1. BaHfN2 [R3m], (11-20) slab, 9.1 Å slab: DFT-PBE (remark: doubtful: it includes the strain energy of another functional's geometry) surface energy 0.57 J/m2
2. Sr2TiSnO6 [P4/mbm], (100) slab, 5.7 Å slab: rigid-ion Morse (force field) surface energy 1.42 J/m2
3. ferroelectric LiNbO3, (11-20) slab, 10.3 Å slab: MACE-MPA-0 (machine-learned potential) surface energy 0.94 J/m2
4. TiSi [Cmmm], (010) slab, 12.3 Å slab: SevenNet-l3i5 (machine-learned potential) surface energy 1.22 J/m2
5. WMo2 [P-3m1], (10-10) slab, 3.8 Å slab: PET-MAD-S 1.6 (machine-learned potential) surface energy 3.23 J/m2
6. HfTi2N3 [C2/c], (010) slab, 9.2 Å slab: PET-OMat-S (machine-learned potential) surface energy 2.43 J/m2
7. MnP-type IrSi, (100) slab, 5.6 Å slab: DFT-PBE surface energy 2.47 J/m2
8. Li2ScBiS4 [C2/m], (010) surface, 7.6 Å film: MACE-MPA-0 (machine-learned potential) surface energy 0.47 J/m2
9. MoN [P63/mmc], (11-20) surface, 5.7 Å film: DFT-PBE (remark: doubtful: it includes the strain energy of another functional's geometry) surface energy 2.31 J/m2
10. cuprite (Cu2O), (111) slab, 5.0 Å slab: PET-OMAD-S (machine-learned potential) surface energy 0.86 J/m2
11. ZnGeN2 [P21/c], (010) slab, 12.7 Å slab: DFT (LDA) (remark: doubtful: it includes the strain energy of another functional's geometry) surface energy 1.55 J/m2
12. MoMn [Cmmm], (010) slab, 12.7 Å slab: WC (remark: doubtful: it includes the strain energy of another functional's geometry) surface energy 3.00 J/m2